single interstitial Bi atom in a-La2O3, Fermi level at mid-gap
functional: r2SCAN+rVV10 on r2SCAN geometries
remark: not checked against measurements; a learned potential made the glass
energetically favored charge state: 1 e